Simulation summary

Crystal	System	Theory	Result
gas-phase reaction MoI4 + H2O2 → Mo(OOH)I3 + HI	-	ωB97X-D3(BJ)	length of the new molybdenum–oxygen bond in the first reaction product 1.88 angstrom; Mayer bond order of the new Mo-O bond in the first product 1.22; q_Mo (Hirshfeld, product 1) 0.45 e; distance between the newly bonded H and I atoms in the second product 1.61 angstrom; Mayer bond order of the new H-I bond in the second product 0.99
first intermediate species in the splitting of the Mo–O linkage of MoO2(OH)–OMoO2OH (a molecular cluster model of MoO3) by H2SO4 attack in water	3 further explicit waters, etchant at 1 mol/L, its parts already together, a path on which the metal first binds the new group; at this point: with the bond whole and a new group other than water on the metal	B3LYP-D4/C-PCM	length of the Mo–O bond to the leaving group 1.894 angstrom
gas-phase protolysis MoCp2Cl2 + CH3OH → Mo(CH3O)Cp2Cl + HCl	-	ωB97X-D3(BJ)	length of the new molybdenum–oxygen bond in the first reaction product 2.01 angstrom; Mayer bond order of the new Mo-O bond in the first product 0.84; q_Mo (Hirshfeld, product 1) 0.56 e; distance between the newly bonded H and Cl atoms in the second product 1.28 angstrom; Mayer bond order of the new H-Cl bond in the second product 0.99